DFT results

Task: estimate the r2SCAN on r2SCAN+rVV10 geometries result for a Zn atom (in C2H5Zn; bonded to C, and to 2 O of the surface) of reacted ZnEt2 (split into C2H5Zn (on O) and C2H5 (on Al)) on clean amorphous Al2O3 surface (at a coverage of 0.90/nm²) (remark: one small patch, and a learned potential made the glass; other products may be lower).
Answer: Bader charge of Zn (ground state) 0.98 e, Bader charge of Zn (with the core hole, counting its charge) 1.55 e and adsorbate's gain of Bader electrons with the core hole (which overstates the charge transfer) 0.19

Q: What does detailed balance with unit sticking on rev-vdW-DF2 give for Mo(C6H6)2 adsorbed on Mo(111) (remark: this method missed its lab check on binding energies)?
A: The log10 of the desorption rate constant in s⁻¹ (200 °C) is 1.2.

Task: estimate the PBEsol on HSE06 geometries result for the nitrogen–zinc complex (N_O–Zn_Sn) in rutile SnO2 (charge 0, spin 1/2, about C1 symmetry, nucleus: Sn with 5 O at 2.02 to 2.11 Å and 1 N at 2.16 Å, 2.16 Å from the atom with the most spin) (remark: the isotropic part lacks core polarization).
Answer: isotropic ¹¹⁹Sn hyperfine coupling a 287 MHz and axial ¹¹⁹Sn hyperfine coupling b (A∥ = a + 2b) 6.96 MHz

Q: What does rev-vdW-DF2 give for SiHCl2 adsorbed on the O-precovered (14.5 nm⁻²), Si-terminated (112) surface of tetragonal WSi2 (cell cross-section 1.24 nm^2) (remark: this method missed its lab check on clean surfaces; the surface itself rearranges; the layer rearranges into a higher form than its reference, and a lower one may exist; an adsorbed state may be short-lived; the layer has a lower arrangement that the search missed; may include a further rebuilding of the surface)?
A: The formation energy (against HCl(g), SiH4(g) and H2(g)) is -1.08 eV and the change in adsorption energy from the clean surface (positive if weaker) is 1.57 eV.